DFT results

AlZrSbO₆ in P4₂nm, holes by r²SCAN with spin–orbit coupling => Seebeck coefficient at 300 K (doping 1e+18 per cm³) 565 μV/K, Seebeck coefficient at 300 K (doping 1e+19 per cm³) 368 μV/K, Seebeck coefficient at 300 K (doping 1e+20 per cm³) 181 μV/K, Seebeck coefficient at 300 K (doping 1e+21 per cm³) 51 μV/K
delafossite YCuO₂ in R3̄m, conduction electrons by HSE06 with spin–orbit coupling => Seebeck coefficient at 300 K (doping 1e+18 per cm³) -552 μV/K, Seebeck coefficient at 300 K (doping 1e+19 per cm³) -355 μV/K, Seebeck coefficient at 300 K (doping 1e+20 per cm³) -170 μV/K, Seebeck coefficient at 300 K (doping 1e+21 per cm³) -49 μV/K
Al2Se2S in Imm2, holes by HSE06 with spin–orbit coupling => Seebeck coefficient at 300 K (doping 1e+18 per cm³) 586 μV/K, Seebeck coefficient at 300 K (doping 1e+19 per cm³) 389 μV/K, Seebeck coefficient at 300 K (doping 1e+20 per cm³) 201 μV/K, Seebeck coefficient at 300 K (doping 1e+21 per cm³) 56 μV/K
CsCl-type RbBr, conduction electrons by HSE06 with spin–orbit coupling => Seebeck coefficient at 300 K (doping 1e+18 per cm³) -346 μV/K, Seebeck coefficient at 300 K (doping 1e+19 per cm³) -162 μV/K, Seebeck coefficient at 300 K (doping 1e+20 per cm³) -45 μV/K